amorphous InGaZnO4 of low density (5.53 g/cm³), O atom (neighbours Ga at 1.84 Å (which has 4 O), Ga at 1.87 Å (4 O), Zn at 2.00 Å (4 O); 2.7 Å from the defect) at an O vacancy holding one H (charge -1; as H on metal; the missing O was bonded to 1 In, 1 Ga and 1 Zn; nearest metals Zn at 1.8 Å, In at 2.4 Å, Ga at 2.8 Å, In at 2.9 Å and Zn at 3.0 Å); r2SCAN meta-GGA (remark: such values missed their lab check; a learned potential made the glass; metals trap two of the electrons, and in HSE06 such forms are almost never as stable as charge +1; includes a lasting rearrangement of the glass); nuclear quadrupole coupling constant C_Q of ¹⁷O: 6.05 MHz; asymmetry ηQ of the quadrupole coupling tensor: 0.26